Calculated properties

## gallium phosphide (GaP), (v(Ga)–v(P)) defect complex, ground-state structure at each charge state q
HSE results
remark: not checked against measurements
P_min (q = 0), lowest principal value of the elastic dipole tensor Pij (P > 0 for expansion): -2.5 eV
middle principal value of the elastic dipole tensor Pij at q = 0 (positive = expands the crystal): 2.3 eV
elastic dipole tensor, max. principal value (q = 0, > 0 for expansion): 2.3 eV

## the aqueous cleavage of the Ti-O bond of Ti(OH)3-OTi(OH)3 (a cluster model of TiO2) by HF2⁻, 3 further explicit waters, etchant at 1 mol/L, a path on which the metal first binds the new group
LC-ωPBE-D3(BJ)/SMD//B3LYP-D4 results
remark: this method missed its lab check; includes the metal's uptake of water; the metal may hold too few waters; forms with a further bridge, which can be much lower, were left out
complexation free energy at 25 °C (reactant complex minus separated reactants): 3.8 kJ mol⁻¹
G_rel of the Ti–F bond-forming, H-transfer transition state TS1 (25 °C, zero at separated reactants): 18.6 kJ mol⁻¹
free energy of intermediate 1 (bond not yet cleaved, new ligand other than water bound to the metal) at 25 °C with respect to the separated reactants: -26.7 kJ mol⁻¹
Gibbs free energy of TS2 (Ti–F bond formation) relative to the separated reactants at 25 °C: 2.3 kJ mol⁻¹
second-intermediate free energy referenced to the free reactants (bond not yet broken, entering group other than water bonded to the metal, 25 °C): -47.4 kJ mol⁻¹
ΔG‡ for H transfer via TS3 measured from the separated reactants at 25 °C: -3.1 kJ mol⁻¹

## H_i in a-In-Ga-O (In:Ga = 1:2), mean over samples
HISS + transition-state theory with r2SCAN prefactors results
remark: a learned potential made the glass; the activation energy is too high, to judge by measurements
log10 of the defect diffusivity in cm²/s, charge +1, 100 °C: -21.1
log10 of the defect diffusivity in cm²/s, charge +1, 200 °C: -16.9
log10 of the defect diffusivity in cm²/s, charge +1, 300 °C: -14.1
log10 of the defect diffusivity in cm²/s, charge +1, 400 °C: -12.2

## the gas-phase reaction Nb((CH3)3CN)(N(CH3)2)3 → Nb(N(CH3)2)3 + (CH3)3CN
ωB97M(2)//PBE0-D3(BJ) results
remark: not checked against measurements; a species has a lower, rearranged form
reaction enthalpy at 298 K: 571.2 kJ mol⁻¹

## gaseous Mo(tBu)F5⁻, doublet, anion of: (tert-butyl)pentafluoromolybdenum
ωB97X-D3(BJ) results
zero point energy (ZPE): 3.600 eV

## AsH₃ on Ru(0001)-(1×1)-H with H in fcc hollow sites, associative (non-dissociative) adsorption at 0.99 nm⁻²
RPBE results
length of the shortest adsorbate-to-surface As-Ru bond: 2.61 Å

## substrate-free ZrO₂ film 8 cation layers thick, cut parallel to the (101) plane of the non-polar Pbcn crystal, reference cell for hkl: 5.0 × 5.6 × 5.2 Å, adsorbate loading per face: 3 H₂O per 41 Å²
one-shot HSE06 on r2SCAN+rVV10 orbitals and geometries results
remark: not checked against measurements; the Pbcn crystal isn't quite a minimum; sensitive to the arrangement of H; the k-mesh can miss a band edge
average ionization potential of the two surfaces: 7.27 eV
EA (average of both surfaces): 1.20 eV
theoretical band gap Eg (counting any surface states): 6.07 eV

## Ge, Asᵢ, in the q = -1 charge state
r2SCAN + T-matrix results
remark: not checked against measurements; rough, as an atom is too loosely held to be harmonic
phonon frequency at the scattering resonance: 1.2 THz

## methylated amorphous SiO2 (a model of SiOCH), with 2.8 Si-CH3 and 1.4 OH per nm², reaction [C4H12NSi]* + Ru(PhEt)(Et-chd) → [C4H12NSi]Ru(PhEt)* + Et-chd (Ru(PhEt)(Et-chd) = (1-ethyl-1,4-cyclohexadiene)(ethylbenzene)ruthenium) at a full inhibitor layer of bis(dimethylamino)dimethylsilane (bound by SiMe2(NMe2)2 + H* → SiC4H12N* + C2H7N; 0.7 per nm²), 1.45 nm² cell, gas at 10 Pa
transition-state theory on optB88-vdW//r2SCAN+rVV10 results
remark: not checked against measurements; from a constrained structure, not a true saddle; one patch of a glass that a learned potential made; other bonds change too; the slab may have a lower form; with estimated vibrations
base-10 logarithm of the per-site net rate in s⁻¹ at 150 °C, assuming no competing reactions: -25.6
base-10 logarithm of the per-site net rate in s⁻¹ at 250 °C, assuming no competing reactions: -21.2
base-10 logarithm of the per-site net rate in s⁻¹ at 350 °C, assuming no competing reactions: -18.2

## otherwise H-covered 3C-SiC(001)-2×1, band of the bend of CH bonded to C and Si (the higher in wavenumber of 2 such; one mode per cell) at the reacting site after the step C2H2(g) → C2H2* (at the two atoms of one dimer (bare Si and bare Si)), 1.5 nm² cell
GGA-PBEsol results
remark: not checked against measurements; the product may have lower forms; rough, from few k-points
IR intensity per cell summed over both in-plane directions: 26 km/mol

## a-Si₂N₂O, reaction Si-O + NH3 → Si-NH2 + H-O of one molecule with one Si-O bond, representative scissile bond of 1.61 Å, attacked Si center bearing 3 O and 1 N, departing O 2-fold coordinated by Si with a bond angle of 122°
r2SCAN on r2SCAN+rVV10 geometries results
remark: barely checked against measurements; a learned potential made the glass; other bonds change too; probably about 0.2 eV too low, to judge by coupled cluster on molecules; includes the molecule's move from another atom, where it may react more easily; the attacked bond doesn't fully break
ETS − E(lowest state of the molecule beside the bond): 2.81 eV

## amorphous indium gallium oxide with an atomic In:Ga ratio of 1:5, O atom (bonded to 4 Ga; 2.63 Å from the defect) at interstitial H (charge +1; as a hydroxyl; nearest metals Ga at 2.4 Å, Ga at 2.5 Å, In at 2.7 Å, Ga at 2.8 Å and Ga at 3.0 Å)
r²SCAN results
remark: not checked against measurements; a learned potential made the glass; without the cell's charged background, about 0.2 eV higher per unit of positive charge; with the core hole its sign may differ
initial-state oxygen 1s core-electron binding energy minus its mean value in the film without defects: -0.09 eV
defect-induced initial-state shift in the O 1s binding energy of the same atom: 0.18 eV

## antiparallel bilayer of GaSe sliding from AbbA BaaB to AbbA CbbC stacking, site letters run upward through the stack, cations lowercase and anions uppercase
rev-vdW-DF2 results
remark: not checked against measurements; sensitive to the choice of valence shells
interlayer binding energy (in AbbA CbbC stacking): 15.65 meV/Å²
sliding barrier (out of AbbA CbbC stacking): 15.67 meV per unit cell
sliding barrier per area (out of AbbA CbbC stacking): 1.265 meV/Å²
sliding barrier (out of AbbA BaaB stacking): 12.61 meV per unit cell
peak interlayer shear stress (out of AbbA CbbC stacking): 297 MPa

## initially bare amorphous HfO2, after adsorbing 7.5 HF per nm², removal of one surface atom as HfF4(g), 1.20 nm² cell
HSE06//r2SCAN+rVV10 results
remark: not checked against measurements; a rebuilt layer, which a real surface needn't reach; an upper bound; one patch of a glass that a learned potential made
lowest-energy removal cost among the sites examined, any ligands taken off the surface: 3.01 eV

## Ta (Im3̄m), Co(Ta)
RPBE on r2SCAN geometries results
magnetic moment on the Co atom: 0.0 Bohr magnetons

## the aqueous equilibrium [SiF(OH)4]⁻ + HF ⇌ [SiF2(OH)3]⁻ + H2O
r2SCAN-D4/SMD//B3LYP-D4 with no outer waters results
remark: not checked against measurements, and ωB97M-V/SMD's mean absolute error on binding constants is 8.1 log units
logarithm of the equilibrium constant (log_10 K) at 25 °C: 11.8